| formula | space group | case | functional | remark | result |
|---|---|---|---|---|---|
| Li2HgSiSe4(100) | I-42m, tetragonal | 14.3 Å thin film | r²SCAN+rVV10 | doubtful: it includes the strain energy of another functional's geometry | surface energy γ 0.6 J/m² |
| YbAuSb(10-10) | P63mc, hexagonal | 4.0 Å thin film | GGA-PBEsol | doubtful: the average over energy may be far from the value at the Fermi level itself, and can even change the other way | electronic density of states near the Fermi level (within about 0.2 eV) 1.679 states/eV per atom |
| Sc2SiTe | R-3m, rhombohedral | - | vdW-DF3-opt1 | doubtful: it includes the strain energy of another functional's geometry | formation enthalpy -1.0 eV atom⁻¹ |
| CaNiGa2 | Cmcm, orthorhombic | - | optPBE-vdW | - | electronic density of states near the Fermi level (within about 0.2 eV) 0.468 states/eV per atom |
| LuHCl | R-3m | - | vdW-DF-cx | - | electronic density of states near the Fermi level (within about 0.2 eV) 0.144 states/eV per atom |
| LaSc2In3 | P4/mmm, tetragonal | - | LDA (VWN) | - | electronic density of states near the Fermi level (within about 0.2 eV) 0.681 states/eV per atom |
| KVSe2(11-20) | P63/mmc, hexagonal | 8.7 Å thin film | r²SCAN | doubtful: the cells may differ in a second way, such as a distortion that only some of them made, so their differences needn't come from the stated change | ionization potential (IP) 3.1 eV |
| Ag5Cu4(010) | Fmmm, orthorhombic | 8.1 Å thin film | r²SCAN | - | electronic density of states near the Fermi level (within about 0.2 eV) 0.338 states/eV per atom |
| V5Si | Cmmm, orthorhombic | - | r²SCAN+D3(BJ) | - | formation enthalpy -0.3 eV atom⁻¹ |
| La2IrRhB2N2 | P-4m2 | (001) surface, 22.5 Å film | optB88-vdW | doubtful: it includes the strain energy of another functional's geometry | surface energy γ 1.2 J/m² |
| Bi2Sb4SeTe8 | Cm, monoclinic | 2D form, thickness of 2 layers | rVV10 | doubtful | ionization potential (IP) 5.0 eV |
| Fe2Pt3Ni(101) | P4/mmm, tetragonal | 10.4 Å thin film | GGA-PBEsol | - | average nearest-neighbor distance ⟨dNN⟩ 2.557 Å; vertical distance between the film's topmost and bottommost nuclei 9.354 Å; smallest interatomic separation 2.452 Å |
| LiMnO2 (lithium manganese dioxide) | Fddd, orthorhombic | Pb on the Li site, 1-in-8 replacement | r²SCAN | doubtful: two programs disagree under PBEsol | largest single-site spin moment (m_max) 4.333 μ_B |
| Y2Pt8P | Cm, monoclinic | - | HISS | - | electronic density of states near the Fermi level (within about 0.4 eV) 0.327 states/eV per atom |
| RhNi3(111) | Pm-3m, cubic | 6.2 Å thin film | GGA-PBEsol | - | average nearest-neighbor distance ⟨dNN⟩ 2.483 Å; vertical distance between the film's topmost and bottommost nuclei 4.125 Å; smallest interatomic separation 2.475 Å |
| SrMgAu2Ge2(11-20) | P-3m1, trigonal | 11.1 Å thin film | GGA-PBEsol | - | surface energy γ 0.9 J/m² |